Simulation summary

Compound  Symmetry  Case  Functional  Remark  Energy of the A-step island minus the B-step island's [meV]  Energy of the A-step island minus the B-step island's (per atomic spacing of perimeter) [meV]
Rh  Fm-3m  triangular 10-atom Rh islands on the (111) surface, unreconstructed, one layer high on the crystal's own sites, 6×6 cell, one bounded by A steps (square microfacets) and one by B steps (triangular microfacets)  GGA-PBEsol  not checked against measurements; includes the corners and the periodic images  511  38.1